When an O atom (bonded to 3 Ge of the surface) of reacted O2 (split into 2 × O (on Ge)) on clean Ge(100)-p(2×2) surface with asymmetric dimers (coverage = 0.78/nm2) is calculated with r2SCAN on r2SCAN+rVV10 geometries (remark: other products may be lower), the ground-state Bader charge of O is -1.29 e, the net Bader charge of the core-ionized oxygen atom, core-hole charge included is -0.83 e and the adsorbate Bader electron gain in the core-hole state (overstates charge transfer) is 0.51.
When the reaction Si-O + H2O → Si-OH + H-O of one molecule with one Si-O bond in porous low-k organosilicate glass (SiCOH) with two methyl groups per three Si atoms (simulated as Si27C18O45H54) (pre-reaction complex at one 1.61 Å bond chosen for a low-energy transition state, attacked Si bonded to 4 O, leaving O bonded to 2 Si, Si–O–Si angle 133°) is calculated with r2SCAN+rVV10 (remark: the glass is a bond-switching model), the net Bader charge of the silicon atom under attack is 3.26 e, the Bader charge of the leaving oxygen is -1.63 e, the q_Bader(O of the molecule) is -1.23 e and the net Bader charge on the transferring H is 0.63 e.
When a free-standing (011) film of 8 cation layers cut from polar orthorhombic (Pca21) ZrO2 (polar axis c, 1×2 cell, with 1 × (O²⁻ added on the positive face and O²⁻ taken off on the negative face) per 76 Å² cell) is calculated with LDA on r2SCAN+rVV10 geometries (remark: not checked against measurements; rough, as the bare film leaves this phase), the energy change relative to the bare film per pair of surface charges added (negative = favorable) is 2.342 eV.
We ran HSE06 on r2SCAN geometries on an In atom (bonded to 6 O; 3.44 Å from the defect) at interstitial H (charge -1; as a hydroxyl; nearest metals Zn at 2.3 Å, In at 2.6 Å, In at 2.7 Å, In at 3.0 Å and In at 3.0 Å) in amorphous In-Ga-Zn-O (In:Ga:Zn = 2:1:1) (remark: such values missed their lab check, which had only other elements; a learned potential made the glass; it may ionize in a larger cell; metals trap two of the electrons, and in HSE06 such forms are almost never as stable as charge +1) and found that its ¹¹⁵In nuclear quadrupole coupling constant (C_Q) is 285 MHz.
We ran rev-vdW-DF2//r2SCAN+rVV10 on the reaction [S]* + Ta(NMe2)5 → NMe2* + [S]Ta(NMe2)4* (Ta(NMe2)5 = pentakis(dimethylamido)tantalum) at a full inhibitor layer of butanethiol (bound by BuSH → C4H9* + S* + ½ H2; 2.7 per nm²), less one molecule per cell, on clean W(110) (in-plane cell area 1.48 nm²) (remark: not checked against measurements; from a constrained structure, not a true saddle) and found that its ΔETS (vs. separated reactants) is 0.02 eV and its activation energy from the adsorbed state is 1.11 eV.
When regular Hf–O bond near the interface between amorphous InGa3Zn2O8 and amorphous HfO2 on top of it (3.0 Å into the amorphous HfO2 from interface 1, total charge 0, reaction: Hf-O + H2 → Hf-H + H-O) is calculated with r²SCAN (remark: one path at one site in one model; the reactants have a lower arrangement; the products have a lower arrangement; not checked against measurements), the reaction energy is 0.16 eV.
We ran B2GP-PLYP-D3(BJ)//ωB97X-D3(BJ) on the gas-phase dissociation GeMeBr2 → GeBr2 + CH3 (remark: not checked against measurements) and found that its energy required to break the bond at T = 0 K is 1.29 eV.
When SiH2(SiH3)-H + F⁻ (aqueous Si-H cleavage, Si cluster model) (microsolvated by 3 extra waters, 1 mol/L etchant, associative route) is calculated with ωB97M-V/C-PCM//B3LYP-D4 (remark: this method missed its lab check; the change with temperature is unreliable), the log10 of the Eyring rate constant per bond (s⁻¹) at 80 °C and 1 M etchant is -4.6.
We ran transition-state theory on CCSD(T)//PBE0-D3(BJ) on the gas-phase reaction TiCp2Me2 + H2O → TiCpMe2(OH) + CpH (remark: not checked against measurements; the barrier from the reactants' complex may be much higher) and found that its log10 of the rate per molecule in s⁻¹ at a co-reactant partial pressure of 100 Pa and 200 °C is -9.3, its log10 of the rate per molecule in s⁻¹ at a co-reactant partial pressure of 100 Pa and 300 °C is -7.2 and its log10 of the rate per molecule in s⁻¹ at a co-reactant partial pressure of 100 Pa and 400 °C is -5.6.
We ran ωB97M(2)//PBE0-D3(BJ) on the gas-phase reaction HfF4(py) → HfF4 + pyridine (py: pyridine) (remark: not checked against measurements) and found that its bond strength as the dissociation enthalpy at T = 298 K is 111.8 kJ mol⁻¹.
When C on O's site next to W on In's site in bixbyite In2O3 in Ia-3 (charge +1, C1 symmetry, local vibrational mode: the 2nd highest of 2, mostly of atoms other than the defect's C) is calculated with PBEsol at r2SCAN's lattice (remark: its lab check passed, but had no case like this; may lie within the host's longitudinal optical band), the vibrational frequency in the harmonic approximation is 648 cm⁻¹.
When a Si atom (bonded to 4 O at 1.62 to 1.64 Å; 5.3 Å into the amorphous SiO2 from the interface) in a stack of orthorhombic HfO2(100) on amorphous SiO2 is calculated with HSE06 ΔSCF (remark: atoms' shifts narrowly missed their lab check; one small model of the interface; the frozen core made Si's shifts 12% too large in test molecules), the Si 2p BE shift (reference: mean peak position inside the amorphous SiO2 film) is 0.12 eV.
We ran ωB97M-V/C-PCM//B3LYP-D4 on hydrolysis of the Ge–Si bond in the SiGe cluster model GeH3-SiH3 by H2O in aqueous solution (3 additional explicit water molecules, pure water, direct pathway without an adduct) (remark: this method missed its lab check) and found that its free energy of the pre-reaction complex with respect to the isolated reactants at 25 °C is 31.7 kJ mol⁻¹, its ΔG(TS1) vs. separated reactants (Ge-O forms, Ge-Si breaks, 25 °C) is 210.5 kJ mol⁻¹, its intermediate free energy referenced to the free reactants (bond broken, entering group bonded to the centre, 25 °C) is 195.1 kJ mol⁻¹ and its ΔG(separated reactants → product complex) at 25 °C is 20.9 kJ mol⁻¹.
When ZnO with 33.3% cation-site Mg doping in the layered-hexagonal (h-BN-type) phase, layers held planar (epitaxially strained to the (0001) plane of the wurtzite phase at +2% biaxial strain, single Zn32Mg16O48 SQS) is calculated with HSE06 on r2SCAN+rVV10 geometries (remark: not checked against measurements), the highest occupied eigenvalue with the wurtzite film's set to zero (anion alignment) is 0.15 eV and the bottom of the conduction band relative to that in the wurtzite film after aligning at the anion sites is 0.47 eV.
When the gas-phase dissociative electron attachment e⁻ + HfMeCl → HfCl + CH3⁻ is calculated with ωB97M-V//ωB97X-D3(BJ) (remark: not checked against measurements), the thermochemical threshold Eth(0 K) is 3.02 eV.
When wurtzite AlN with Mg on 16.7% of the cation sites and Si on 16.7% of the cation sites ((0001) film at +1% biaxial strain, one quasi-random Al32Mg8Si8N48 cell, single domain) is calculated with GGA-PBEsol (remark: not checked against measurements), the piezoelectric constant e33 is 1.72 C/m², the piezoelectric constant e31 is -0.56 C/m², the piezoelectric constant e15 is -0.27 C/m² and the effective e31 of a clamped film is -1.16 C/m².
We ran r²SCAN on an added Ga atom in hydrogenated amorphous silicon carbide with 42% H (SiC:H) (defect charge 0, ensemble average over cells) (remark: not checked against measurements; the glass is a bond-switching model; charge or spin leaves the guest in some cells) and found that its migration energy barrier to a distance of 10 Å, referenced to the lowest site is 2.11 eV.
When a surface Si atom (bonded to 4 O; 2.2 Å below the adsorbate-free surface's top heavy atom) beside reacted ClF3 (split into ClF (with no bond to the surface), CH3F (with CH3 from the slab, with no bond to the surface) and F (on Si)) on a-SiO2 with CH3 bonded to surface Si at 4.1 groups/nm² (coverage = 0.69/nm2) is calculated with PBEsol ΔSCF on r2SCAN+rVV10 geometries (remark: its lab check passed, but had no case like this; one small patch, and a learned potential made the glass; other products may be lower), the Si 2p3/2 BE (vs. E_vac of the adsorbate-free surface, one-point calibration to experiment) is 107.85 eV and the XPS chemical shift of Si 2p3/2 from the substrate component is 0.02 eV.
When the hydrolytic cleavage of the Si-C bond in aqueous SiF3-CH3 (a cluster representing a low-k OSG dielectric) (+2 explicit H2O, pure H2O, associative) is calculated with DLPNO-CCSD(T)/CBS//B3LYP-D4 plus ωB97M-V/SMD solvation (remark: this method missed its lab check; the change with temperature is unreliable), the log10 k (Eyring, per bond, k in s⁻¹, 80 °C, pure water) is -14.3 and the log10 k (Eyring, per bond, k in s⁻¹, 160 °C, pure water) is -11.0.
When the gas-phase electron-impact dissociative ionization CF3SF5 + e⁻ → F⁺ + SF5CF2 + 2e⁻ (parent molecule: trifluoromethylsulfur pentafluoride) is calculated with PBE0-D3(BJ)//ωB97X-D3(BJ) (remark: not checked against measurements), the thermochemical threshold Eth(0 K) is 22.50 eV.
When the gas-phase reaction MgCp(NH2) → MgCp + NH2 is calculated with a collision-limit estimate on PBE0-D3(BJ) (remark: not checked against measurements), the log10 k∞ (s⁻¹), upper bound, 200 °C is -20.2, the log10 k∞ (s⁻¹), upper bound, 300 °C is -13.8 and the log10 k∞ (s⁻¹), upper bound, 400 °C is -9.3.
When polar o-ZrO2 with 3.12% of the cations replaced by Ca and 1.56% of the O sites left vacant as compensation (film orientation (001), biaxial strain +1%, alloy model: one Zr31CaO63 SQS, domain state: single, tensor axes: 1 = long axis, 3 = P direction from the fluorite reference) is calculated with GGA-PBEsol (remark: not checked against measurements), the stiffness coefficient C44 is 75 GPa, the stiffness coefficient C55 is 69 GPa and the stiffness coefficient C66 is 99 GPa.
When an O atom (bonded to 1 In, 1 Ga and 2 Zn at 1.85 to 2.11 Å) in amorphous In-Ga-Zn oxide (In:Ga:Zn = 1:1:4) (defect-free, quenched sample 1) is calculated with LAK on r2SCAN geometries (remark: such values missed their lab check; a learned potential made the glass), the ¹⁷O QCC (C_Q) is 2.16 MHz.
We ran rev-vdW-DF2 with spin-orbit coupling on a 0°-aligned MoSe2/MoSe2 bilayer (bottom layer AbA, top layer BcB) (0.5 GPa pressure applied perpendicular to the layers, first letter is the lowest site, anion sites in capitals) (remark: not checked against measurements) and found that its zone-center VBM energy with the top-side vacuum level set to zero is -5.319 eV, its VBM weight on layer 1 from the bottom is 47 %, its VBM weight on layer 2 from the bottom is 53 %, its EC − E_vac,top at 0.56 of the Γ→K path is -4.212 eV, its layer 1 contribution to the CBM (layers counted from the bottom) is 59 % and its layer 2 contribution to the CBM (layers counted from the bottom) is 41 %.
When the point defect Au_Ge in tetragonal ordered Ge0.25Si0.75 in P-4m2, tetragonal (chemically ordered alloy) is calculated with DD-RSH-CAM (remark: this method missed its lab check on levels), the ZPL (h⁺ capture at q = -1) is 0.56 eV, the structural relaxation energy after a defect of charge -1 captures a hole is 0.12 eV, the avg. phonon energy (h⁺ capture at q = -1) is 30 meV, the lower bound to the Huang-Rhys S factor for hole capture at a centre in charge state -1 is 4.0, the classical barrier ΔEb for non-radiative hole capture in the -1 charge state is 0.41 eV and the emission maximum assuming radiative hole capture by a center of charge -1 is 0.44 eV.
When V_O with added F near the a-Al2O3/a-InGaZn4O7 interface (depth in a-Al2O3 = 0.4 Å, relative to interface 2) is calculated with HISS (remark: one site in one model; a nearby site is lower; a lower state of another sort isn't counted; includes a wider rearrangement of the stack; an unsure charge correction; a lower structure may be missing; not checked against measurements), the binding energy Eb referenced to an isolated F atom, positive for a bound state, for the Fermi level at the valence band maximum of amorphous InGaZn4O7 is 2.15 eV, the energy required to remove the F atom to a free atom, with the Fermi level at midgap of amorphous InGaZn4O7 is 3.85 eV and the energy released on binding a free F atom, with the Fermi level at the conduction-band minimum of amorphous InGaZn4O7 is 5.55 eV.
When the point defect H_i in cubic diamond (carbon) is calculated with HSE, the distance between H and its nearest neighbor C in the +1 charge state is 1.15 Å, the distance between H and its nearest neighbor C in the 0 charge state is 1.12 Å and the distance between H and its nearest neighbor C in the -1 charge state is 1.16 Å.
We ran PBE0-D3(BJ) on r2SCAN+rVV10 geometries on the reaction Al-O + HF → Al-F + H-O of one molecule with one Al-O bond in a-Zr2Al2O7 (at a representative 1.78 Å Al–O bond, with the attacked Al coordinated by 5 O, and the leaving O by 2 Al and 1 Zr at 95° and 136° to that bond) (remark: a learned potential made the glass) and found that its theoretical E_LUMO − E_HOMO at Γ for the starting cell without the molecule is 6.10 eV.
When the reaction SiCl* → Cl* + Si* on Si-terminated hexagonal MoSi2(10-11) is calculated with harmonic transition-state theory on optB88-vdW//rev-vdW-DF2 (remark: the same calculation in rev-vdW-DF2 missed its lab check on barriers), the log10 of the forward rate coefficient in s⁻¹ at 200 °C is 5.0, the log10 of the forward rate coefficient in s⁻¹ at 300 °C is 6.3, the log10 of the forward rate coefficient in s⁻¹ at 400 °C is 7.3 and the log10 of the reverse rate coefficient in s⁻¹ per surface site at 300 °C, for unit coverages of the reacting species is 5.0.
When an O atom (bonded to 2 Ga and 1 Zn; 3.52 Å from the defect) at an O vacancy (charge +2; the missing O was bonded to 1 In, 1 Ga and 1 Zn; nearest metals In at 2.2 Å, Ga at 2.5 Å, Zn at 2.7 Å, Zn at 3.0 Å and Ga at 3.8 Å) in amorphous In-Ga-Zn-O (In:Ga:Zn = 1:3:2) is calculated with LAK on r2SCAN geometries (remark: such values missed their lab check; a learned potential made the glass; includes a lasting rearrangement of the glass), the ¹⁷O QCC (C_Q) is 5.24 MHz.
We ran rev-vdW-DF2 on r2SCAN+rVV10 geometries on isolated Co atom on defective free-standing ML 1T-PtS2 (one V_S, upper S sublayer) (remark: the same calculation in r2SCAN+rVV10 missed its lab check) and found that its E_ads at the most favorable site, referenced to the isolated atom, positive for binding is 4.08 eV, its energy at the penetration transition state, referenced to the free atom is -2.05 eV, its lowest-energy-site energy with respect to an adatom on the pristine monolayer is -1.71 eV and its energy of the penetration transition state referenced to the adatom on the pristine sheet is 0.33 eV.
When gaseous COBr2 (name: carbonyl bromide) is calculated with ωB97M-V without VV10//ωB97X-D3(BJ), the μ is 1.31 D.